Computed values

When Pt_N in tetragonal Ta4N3 [I4/mmm] (vacancy-ordered rock-salt structure, the lowest of the inequivalent sites) is calculated with r2SCAN, the Bader charge on Pt is -1.74 e, the magnetic moment on the Pt atom is 0 μ_B, the Ω_rel is 17.5 Å3, the shortest platinum-tantalum distance is 2.43 Å and the shortest platinum-nitrogen distance is 3.10 Å.